First-principles data

r²SCAN gives Al₂PdCo₂IrMn₂ (No. 47) a density of states within about 0.4 eV of the Fermi level of 0.366 states/eV per atom, a spin polarisation near the Fermi level of 35.15 % and a largest spin moment on one atom of 3.477 μB.
LDA (VWN) gives Ni₂Ge (No. 62) a density of states within about 0.4 eV of the Fermi level of 0.461 states/eV per atom.